Calculated properties

La2Au4Zn2AlGa (space group C222, no. 21) | DFT-PBEsol | formation energy -0.63 eV/atom
BaAgZn2 (space group R3m) | DFT-HSE06 (remark: doubtful: it includes the strain energy of another functional's geometry) | formation energy -0.19 eV/atom